crystal  space group  case  functional  remark  result  experiment
TiTaMoAl  P4mm, tetragonal  (110) slab, 6.9 Å film  r2SCAN meta-GGA  -  surface formation energy 2.39 J m⁻²  -
Rb$_{2}$TiCl$_{4}$Br$_{2}$  I4/mmm, tetragonal  -  HISS  -  calculated minimum direct band gap 3.696 eV  -
In$_{5}$P$_{2}$As$_{2}$Sb  Cm, monoclinic  neutral antisite Sb on the In sublattice (SbIn) (next to 3 P and 1 Sb), 30-atom cell  r2SCAN meta-GGA  -  average displacement of first-nearest-neighbor atoms away from the defect site 0.102 Å; largest displacement of a host atom 0.214 Å  -
HfSeHBr  -  neutral vacant Hf site (VHf) in a sheet, 36-atom cell  HISS  -  calculated largest spacing between adjacent energy levels near the Fermi level 2.296 eV; calculated energy separation between the highest filled and lowest empty states 1.204 eV  -
Nb3W4Mo  P4mm  (110) surface, 9.0 Å film  r²SCAN+D3(BJ)-ATM+SOC  -  electron work function 4.63 eV  -
Ti$_{2}$TaNi$_{2}$Al$_{5}$  P4/mbm, tetragonal  -  vdW-DF2  doubtful: it includes the strain energy of another functional's geometry  E$_{f}$ -0.40 eV per atom  -
MgCu$_{4}$P$_{2}$  P4$_{2}$/mnm, tetragonal  (001) slab, 3.7 Å film  HSEsol  doubtful  CBM depth below vacuum 4.21 eV  -
CrSnO$_{4}$  I-4m2, tetragonal  (100) slab, 3.8 Å film  r²SCAN+rVV10  doubtful: it includes the strain energy of another functional's geometry  surface formation energy 0.96 J m⁻²  -
Au$_{4}$InSb$_{3}$  Cm, monoclinic  -  PET-OMat-S (machine-learned potential)  -  volume per atom 22.9 Å^3/atom  -
chalcopyrite ZnSiAs$_{2}$  -  -  GLLB-SC  -  calculated electronic band gap 2.00 eV  band gap = 1.74 eV (chalcopyrite, 298 K, pseudodirect)
MgZn$_{3}$Se$_{2}$TeS  Cm, monoclinic  -  DFT (PBEsol)  -  Te–neighbour distance averaged over the 4 closest atoms 2.611 Å; S–neighbour distance averaged over the 4 closest atoms 2.394 Å  -
Mn$_{6}$N  C2/m, monoclinic  neutral N interstitial (N$_{i}$), 28-atom cell  r2SCAN meta-GGA  -  density of states N(E) averaged over approximately E$_{F}$ ± 0.4 eV 1.115 states/eV per atom  -
Ca3TaN3  Cmcm  (001) surface, 12.7 Å film  HSE06 hybrid DFT  -  calculated electronic band gap 0.65 eV  -
TiMo$_{2}$Si$_{3}$Ge$_{3}$  C2, monoclinic  -  HSE06 hybrid DFT  -  volume per atom 14.2 Å^3/atom  -
PbCd$_{3}$Se$_{4}$  Pm, monoclinic  -  HSE06 hybrid DFT  -  calculated largest spacing between adjacent energy levels near the Fermi level 1.123 eV; calculated energy separation between the highest filled and lowest empty states 1.123 eV  -
Yb$_{2}$Sn  P6$_{3}$/mmc, hexagonal  neutral Xe interstitial (Xe$_{i}$), 36-atom cell, Sn-rich  DFT (PBEsol)  -  energy of formation 4.21 eV  -
BaSbSe$_{2}$F  P2$_{1}$/c, monoclinic  -  r²SCAN+D3(BJ)  doubtful: differences from other cells or methods may come from unequal k-meshes, smearings or other settings  average electron effective mass 0.41 m_e  -
NbMoCr$_{2}$C$_{2}$  P4mm, tetragonal  -  r²SCAN+rVV10  -  density of states N(E) averaged over approximately E$_{F}$ ± 0.4 eV 0.628 states/eV per atom  -
RbCN5O2  P1  P substituting for N (site 4 of 5), 1 in 20  r2SCAN meta-GGA  -  energy of substitution -4.67 eV  -
Ba$_{3}$SrNb$_{2}$O$_{9}$  P-3m1, trigonal  Si replacing O (SiO) (6-fold site), 1 in 18  DFT (PBEsol)  -  energy of substitution 8.22 eV  -
PtPd$_{8}$  I4/mmm, tetragonal  -  TASK  -  density of states N(E) averaged over approximately E$_{F}$ ± 0.4 eV 1.655 states/eV per atom  -
ZnHfN$_{2}$  P3m1, trigonal  P replacing N (PN) (6-fold site), 1 in 18  r2SCAN meta-GGA  -  unit-cell parameter a 3.278 Å; unit cell dimension c 5.318 Å; mean dopant–neighbour distance over the 6 closest atoms 2.453 Å; lattice volume change on a per-atom basis 2.697 %  -
ordered Hf$_{0.5}$Zr$_{1.5}$N  Cmmm, orthorhombic  Mo replacing Hf (MoHf), 1 in 4  optB88-vdW  doubtful: it includes the strain energy of another functional's geometry  energy of substitution 1.42 eV  -
Ni$_{7}$In$_{3}$  C2/m, monoclinic  (100) slab, 6.5 Å film  DFT (PBEsol)  -  surface formation energy 1.58 J m⁻²  -
TiMnRuSi  F-43m, cubic  neutral C interstitial (C$_{i}$), 32-atom cell  DFT (PBEsol)  -  density of states N(E) averaged over approximately E$_{F}$ ± 0.4 eV 0.721 states/eV per atom; total magnetic moment per cell 0.000 μ_B; highest spin moment of any atom 0.000 μ_B  -
In3GeO6  Cmc21  -  LAK  -  density of states N(E) averaged over approximately E$_{F}$ ± 0.4 eV 0.106 states/eV per atom  -
ScIn$_{3}$GaN$_{5}$  Imm2, orthorhombic  -  r2SCAN meta-GGA  -  calculated largest spacing between adjacent energy levels near the Fermi level 0.681 eV; calculated energy separation between the highest filled and lowest empty states 0.681 eV  -
ordered Sn$_{0.125}$Ge$_{0.75}$Si$_{0.125}$  I-4, tetragonal  -  r2SCAN meta-GGA  -  median of the optical transition energies 3.193 eV  -
Mg$_{4}$Ga$_{2}$N  I4$_{1}$/amd, tetragonal  neutral N interstitial (N$_{i}$), 28-atom cell  DFT (PBEsol)  -  density of states N(E) averaged over approximately E$_{F}$ ± 0.4 eV 0.203 states/eV per atom  -
Hg$_{3}$SSe$_{2}$  Cc, monoclinic  In replacing Hg (InHg) (site 3 of 3), 1 in 18  r2SCAN meta-GGA  -  unit-cell parameter a 7.485 Å; lattice parameter b 12.97 Å; unit cell dimension c 7.486 Å; mean dopant–neighbour distance over the 4 closest atoms 2.597 Å; lattice volume change on a per-atom basis 0.806 %  -
PtPd$_{14}$Cu  Amm2, orthorhombic  neutral antisite Pt on the Pd sublattice (PtPd) (site 3 of 7), 48-atom cell, from the pure elements  HSE06 hybrid DFT  doubtful: it includes the strain energy of another functional's geometry  energy of formation -0.04 eV  -
Bi$_{5}$Se$_{8}$  F-43m, cubic  P replacing Se (PSe) (4-fold site), 3.12% P  OFR2  doubtful: the average over energy may be far from the value at the Fermi level itself, and can even change the other way  density of states N(E) averaged over approximately E$_{F}$ ± 0.4 eV 0.424 states/eV per atom  -